Simulation summary

When Cr on Si's site at the C core of the basal 30° Shockley partial in SiC [P63mc] (4H polytype, Burgers vector 1/3⟨1-100⟩, line along ⟨11-20⟩, glide plane (0001), core structure: glide set, with its core atoms paired along the line, one defect per 12.3 Å of line) is calculated with HSE06 on r²SCAN geometries (remark: the same calculation in r2SCAN missed its lab check in Si), the binding energy to the dislocation (positive if they attract, Fermi level at mid-gap, charge -1 at the core and 0 in the bulk) is 0.57 eV, the binding energy to the dislocation (positive if they attract, charge 0) is 0.49 eV and the binding energy to the dislocation (positive if they attract, charge -1) is 1.36 eV.
We ran r2SCAN on iron on the gallium sublattice at the Ga core of an undissociated 60° perfect dislocation in AsGa [F-43m, cubic] (Burgers vector 1/2⟨110⟩, line along ⟨110⟩, glide plane (111), core structure: glide set, with a 5/7 ring and a single period, one defect per 16.0 Å of line) (remark: this method missed its lab check in Si; includes the potential of a charged line, which depends on the cell) and found that its binding energy to the dislocation (positive if they attract, charge -1) is 0.45 eV.
When Zr_Si at the 30° Shockley partial in Si [Fd-3m, cubic] (Burgers vector 1/6⟨112⟩, line along ⟨110⟩, glide plane (111), core structure: glide set, with its core atoms paired along the line, one defect per 15.4 Å of line) is calculated with HSE06 on r²SCAN geometries (remark: the same calculation in r2SCAN missed its lab check), the binding energy to the dislocation (positive if they attract, charge 0) is 1.17 eV.